DFT results

According to r²SCAN ΔSCF on r²SCAN+rVV10 geometries, a surface Co atom (bonded to 9 Co, and to C of the adsorbate; level with the adsorbate-free surface's top heavy atom; one of 2 alike) beside intact adsorbed Mo(C6H6)2 on pristine Co(0001) (surface concentration Γ = 1.19 nm⁻²) (remark: its lab check passed, but had no case like this; partly dissociated, with a bond stretched by over 18%; its calibration, in a metal, may not carry over; about the mean of a spin-split line) has a Co 2p3/2 core-level binding energy relative to E_F (calibrated against one experimental peak) of 778.32 eV.
At the HSE06-D3(BJ)//r²SCAN+rVV10 with a ωB97M-V cluster correction level, the etch step (*Ge)2(*GeH)Ge(OH) + HF(g) → (*Ge)(*GeH)GeF(OH) + *GeH (HF breaking the Ge-Ge back bond) on Ge(100)-(2×1):H with one H per dimer atom (1.28 nm² slab model) (remark: r2SCAN+rVV10 missed its lab check on barriers) shows an E(TS) − E(adsorbed reactants) of 2.00 eV, a transition-state energy minus the sum of the isolated reactant energies of 1.41 eV and a reverse barrier height of 1.32 eV.
At the PBEsol ΔSCF on HSE06 geometries level, a Ga atom (bonded to 3 N at 1.99 to 2.03 Å and 1 Si at 2.53 Å; 0.0 Å from the defect's centre; 0.5 Å into the Al0.25Ga0.75N from the interface at the metal face (0001) of Al0.25Ga0.75N) at a Ga dangling bond (backed by three N) (charge -1; 0.5 Å into the Al0.25Ga0.75N from the interface at the metal face (0001) of Al0.25Ga0.75N) in a stack of Si3N4/Al0.25Ga0.75N system (polar Al0.25Ga0.75N orientations) (remark: atoms' shifts narrowly missed their lab check; one small model of the interface; the defect has rebonded away from its first site) shows a Ga 2p XPS chemical shift relative to the average binding energy inside defect-free Al0.25Ga0.75N of -0.49 eV, an initial-state (IS) core-level shift ΔE_IS of Ga 2p, with the mean binding energy inside the defect-free Al0.25Ga0.75N taken as zero of -0.30 eV and a core-hole relaxation part of the Ga 2p chemical shift with respect to the mean line inside the defect-free Al0.25Ga0.75N of -0.19 eV.
At the DFT (r2SCAN) level, GaN (P63mc) with F on 2.78% of the N sites (1.2×10²¹ cm⁻³) (periodic array of neutral dopants, at the undoped r2SCAN lattice, site symmetry m) (remark: not checked against measurements; another form is close in energy, and other methods may prefer it) shows a relative change in lattice parameter c on relaxing the cell of 0.488 %, a lattice strain perpendicular to the c axis upon cell relaxation of 0.047 %, a doping-induced linear strain coefficient β (ε = βN) of 1.59 Å3 and a calculated band gap change due to dopant-induced lattice strain alone of -0.054 eV.
According to DFT (r2SCAN), the P–Mo complex (P_Se–Mo_W) in 2H-WSe2 in P63/mmc, #194 (2H polytype, at the measured lattice, charge -1, Cs symmetry, atom: the defect's P, with 2 W and 1 Mo as neighbours) has a largest eigenvalue of the on-site force-constant matrix (all other atoms held fixed) of 15.0 eV/Å², an intermediate principal value of the onsite force-constant tensor Φ_ii (all other atoms clamped) of 12.2 eV/Å² and a smallest eigenvalue of the on-site force-constant matrix with all other atoms held fixed of 11.2 eV/Å².
According to optB88-vdW//rev-vdW-DF2, CHCCCHCCHO(ads) → CHCCCHCCO(ads) + H(ads) on the Ir(100) surface (remark: not checked against measurements) has a reaction energy with each species adsorbed separately of -0.06 eV.
According to r²SCAN+rVV10, the band of the antisymmetric C-H stretch of CH3 bonded to Ru and Si (2 modes per cell) at the reacting site before the step SiMe3* → SiMe2* + Me* (earlier: SiMe3(NMe2) dissociates at its bond to NMe2) on bare Ru(0001) surface (A_cell = 1.0 nm²) (remark: not checked against measurements) has an out-of-plane IR intensity per cell of 0.0 km/mol.
At the r²SCAN-D4/SMD//B3LYP-D4 with no outer waters level, complex formation in water (C6H6O2 + [WO3(C6H4O2)(H2O)]²⁻ → [WO2(C6H4O2)2]²⁻ + 2 H2O) (ligand, in any protonation state: catecholate) (remark: not checked against measurements, and ωB97M-V/SMD's mean absolute error on binding constants is 9.3 log units) shows a log10(K_eq) at T = 25 °C of 8.3.
At the harmonic transition-state theory on optB88-vdW//rev-vdW-DF2 level, the reaction HF* → F* + H* on Ru/Si-terminated CsCl-type RuSi(110) precovered with 14.4 F per nm² (lateral cell area: 0.97 nm²) (remark: the same calculation in rev-vdW-DF2 missed its lab check on clean surfaces' barriers; the layer has a lower arrangement that the search missed; the surface itself rearranges; counts from the reactant's rearranged layer; the search may have missed a lower arrangement of the layer; may include a further rebuilding of the surface; the layer is metastable) shows a log10 of the reactive sticking coefficient at 300 °C, neglecting site blocking by the layer of -12.9.
At the hybrid DFT (HSE06) level, a substitutional Hf dopant in cubic diamond (C) (charge -1, spin 1/2, about D2d symmetry, nucleus: C with 3 C at 1.49 Å and 1 Hf at 1.92 Å, 1.92 Å from the atom with the most spin, mean of 4 alike) shows an isotropic ¹³C hyperfine coupling constant of -9.73 MHz, a b(¹³C) (where A∥ = a + 2b) of -0.46 MHz, a local spin population from Voronoi analysis of 0.026 electrons, a s-orbital spin population in the atom's PAW sphere of -0.002 electrons and a site-projected net spin of p character (PAW sphere) of -0.009 electrons.
At the r²SCAN with half a core hole level, an O atom (of a hydroxyl; neighbours Zn at 1.99 Å (which has 4 O), Zn at 2.01 Å (4 O), Zn at 2.04 Å (4 O); H at 0.971 Å; 0.97 Å from the defect) at interstitial H (charge +1; as a hydroxyl; nearest metals Zn at 2.5 Å, Zn at 2.5 Å, Zn at 2.6 Å, Ga at 3.1 Å and In at 3.6 Å) in amorphous multicomponent oxide with In, Ga and Zn cations in a mole ratio of 1:3:6 (remark: such values missed their lab check; a learned potential made the glass; includes a lasting rearrangement of the glass) shows an oxygen K-edge absorption threshold shift ΔE relative to the same atom in the absence of the defect of 2.15 eV and a centre-of-gravity shift of the O K-edge absorption spectrum with respect to the same atom in the defect-free cell of 1.18 eV.
At the r²SCAN + Kubo-Greenwood on PBEsol geometries level, chemical (antisite) disorder in Pt2Al3 in P-3m1, #164 (LRO parameter 0.00, ordered = 1, random = 0, no phonons, orientation-averaged) (remark: not checked against measurements; the lattice partly rebuilt itself on relaxing; a cell changed shape, which a film might not allow; not fully relaxed) shows a residual (zero-temperature) resistivity of 164 μΩ·cm.
According to HSE06 on r²SCAN geometries, an H atom (neighbours Ga at 1.72 Å (which has 4 O), Zn at 1.74 Å (3 O); nearest O at 2.48 and 2.61 Å) at an O vacancy holding one H (charge 0; as H on metal; the missing O was bonded to 2 Ga and 1 Zn; nearest metals Ga at 1.7 Å, Zn at 2.0 Å, Ga at 2.3 Å, Zn at 3.0 Å and Zn at 3.4 Å) in amorphous InGaZnO4 of low density (5.24 g/cm³) (remark: a learned potential made the glass; it may ionize in a larger cell; this form is never the stable one in HSE06) has a s-orbital spin population in the atom's PAW sphere of 0.002 electrons.
At the PBEsol on r²SCAN geometries level, the recoil ejection of Au from the surface of bare Au(100) surface (kick along the outward normal to the outermost Au, 8 Au-Au bonds to the surface, 1.35 nm² cell at 0 K) (remark: the same calculation in r2SCAN missed its lab check on differences between elements' cohesive energies) shows a vertical dissociation energy for removing a neutral gold atom at fixed geometry of 4.40 eV.
According to r²SCAN on r²SCAN+rVV10 geometries, the reaction Si-O + HCl → Si-Cl + H-O of one molecule with one Si-O bond in Si40O40N18C10H14 model of amorphous SiOCN with 11 at.% hydrogen (attack at the Si of one SiO3N1 unit, 1.62 Å bond taken as typical, leaving O shared by 2 Si with a bridging angle of 120°) (remark: not checked against measurements; the glass is a bond-switching model) has a relative energy ΔE of the reactant complex (free gas + empty glass = 0) of 0.06 eV.
According to TASK, missing O atom near the interface of amorphous SiO2 with amorphous InGaZnO4 (z = 5.6 Å into amorphous SiO2, with z = 0 at interface 2) (remark: one site in one model; one charge is only metastable; the same calculation in HSE06 missed its lab check) has an E_t − E_v (+2/+1), a-InGaZnO4 of 2.84 eV and an E_t − E_v (+1/0), a-InGaZnO4 of -0.02 eV.